First-principles data

formula	symmetry	system	functional	remark	E_f [eV]
Al2SrAs2	P63/mmc, #194	neutral arsenic monovacancy, vs. pure elements, 40 atoms/cell	PBEsol	-	3.26
Ti3Zr3Ge2Si	P31m, #157	neutral titanium monovacancy, vs. pure elements, 27 atoms/cell	PBEsol	-	3.20
Mo8W	I4/mmm, #139	neutral interstitial oxygen atom, 27-site supercell, μ_W at the W-rich limit	PBEsol	-	0.11
Zn2SSe	Cm	neutral Se vacancy (site 1 of 4), 32-atom cell, from the pure elements	PBEsol	doubtful: it relaxed to a cell whose proportions differ from the given one's by over 8%	3.24
AgBa8As5	I-4, #82	neutral barium monovacancy (site 2 of 2), vs. pure elements, 28 atoms/cell	PBEsol	-	2.06
Co7Ge	Pmm2, #25	neutral germanium monovacancy, 32-site supercell, μ_Ge at the Ge-rich limit	r2SCAN+rVV10	doubtful: it includes the strain energy of another functional's geometry	2.07
Fe8MoHf3	Cm, #8	neutral iron monovacancy (site 2 of 4), vs. pure elements, 36 atoms/cell	SevenNet-l3i5 (machine-learned potential)	-	1.99
SnPbLa2O6	R3, #146	neutral lead monovacancy, vs. pure elements, 40 atoms/cell	r2SCAN+D3(BJ)	doubtful: it includes the strain energy of another functional's geometry	3.00
GaZn3Ag12	P4/mmm, #123	neutral antisite silver on the zinc sublattice (site 1 of 2), vs. pure elements, 32 atoms/cell	PBEsol	-	0.12
AuRbCsP	Amm2, #38	neutral antisite gold on the cesium sublattice, vs. pure elements, 32 atoms/cell	LDA	doubtful: it includes the strain energy of another functional's geometry	0.72
Ti4GeSi	P4/mcc, #124	neutral titanium monovacancy, vs. pure elements, 24 atoms/cell	PET-OMat-S (machine-learned potential)	-	3.23
Pd2Te3	P-3m1	neutral Pd vacancy (7-fold site), 30-atom cell, Te-rich	vdW-DF-C09	doubtful: it includes the strain energy of another functional's geometry	0.38
CrZnScO4	Imma, #74	neutral antisite chromium on the scandium sublattice, vs. pure elements, 28 atoms/cell	HSE06	doubtful: it includes the strain energy of another functional's geometry	3.10
Al3Mo4	I4/mmm, #139	neutral molybdenum monovacancy (next to 6 Al and 8 Mo), 35-site supercell, μ_Al at the Al-rich limit	PBEsol	-	2.71
MnCr2S4	P-1	neutral Mn interstitial, 28-atom cell, from the pure elements	HSE06	doubtful: it includes the strain energy of another functional's geometry	1.51
Hg2Cd3Te5	Cm, #8	neutral mercury monovacancy (site 1 of 2), vs. pure elements, 30 atoms/cell	PET-OMat-S+D3(BJ) (machine-learned potential)	-	1.49
Mo2CoAl9	P1	neutral Al vacancy (site 5 of 5), 36-atom cell, from the pure elements	HSE06	doubtful: it includes the strain energy of another functional's geometry	2.29
Pb4SnSe2Te3	Imm2	neutral Te vacancy (site 3 of 3), 30-atom cell, from the pure elements	r2SCAN+SOC	doubtful: it includes the strain energy of another functional's geometry	1.90
LaCo2Zn5	Immm	neutral Zn interstitial, 32-atom cell, from the pure elements	PET-MAD-S 1.6 (machine-learned potential)	-	0.86
Zn5Ag	P-62m, #189	neutral interstitial boron atom, 36-site supercell, μ_Zn at the Zn-rich limit	HSE06	doubtful: it includes the strain energy of another functional's geometry	3.33
YSc2AlN4	R-3m	neutral N vacancy (next to 3 Sc and 3 Y), 32-atom cell, from the pure elements	r²SCAN	-	4.19
IrRuLaP2	P4/nmm, #129	neutral interstitial hydrogen atom, vs. pure elements, 30 atoms/cell	MS-PBEl	doubtful: it includes the strain energy of another functional's geometry	0.59
HfCu2Se3	P21/m, #11	neutral copper monovacancy (9-fold site), vs. pure elements, 24 atoms/cell	vdW-DF-C09	doubtful: it includes the strain energy of another functional's geometry	0.01
ZrSc3O	Pm-3m, #221	neutral scandium monovacancy, vs. pure elements, 40 atoms/cell	HSE06	doubtful: it includes the strain energy of another functional's geometry	2.55